Formula; Symmetry; Functional; Result
Ti₂FeIr₂AuAl₂; P4̄m2; DFT-r2SCAN; absolute local spin moment on Fe including SOC 2.10 μ_B
Sr₄Pd₂Cu; Cm; DFT-r2SCAN; mean atomic volume 32 A^3/atom
Ra4YbMn3O12; R-3m; r²SCAN+U; net magnetic moment μ 0.1 Bohr magnetons per atom
La₃Y₂Ag₃; Immm; DFT-r2SCAN; "interband imaginary permittivity ε″ at 0.5 eV 65; interband imaginary permittivity ε″ at 0.75 eV 49; interband imaginary permittivity ε″ at 1 eV 35; interband imaginary permittivity ε″ at 1.25 eV 22; interband imaginary permittivity ε″ at 1.5 eV 19; interband imaginary permittivity ε″ at 2 eV 15"
PdCuSi; P4/nmm; DFT-r2SCAN; DOS(E_F) 0.35 per eV per atom
Ta₃Rh₇; C2/m; DFT-r2SCAN; heat of formation -0.6 eV atom⁻¹
Rb₃Mg₂CdF₉; P3̄m1; DFT-r2SCAN; "V_zz at the Mg nucleus 0.084 ×10²¹ V/m²; (V_xx − V_yy)/V_zz at the Mg site 0.00; Mg quadrupolar coupling magnitude 0.404 MHz; highest nuclear quadrupole resonance frequency of magnesium 0.121 MHz; V_zz at the Cd nucleus -1.40 ×10²¹ V/m²; (V_xx − V_yy)/V_zz at the Cd site 0.00"
Ba₂TeSe; Pmmn; r²SCAN+rVV10; VB1–VB2 splitting 0.00 eV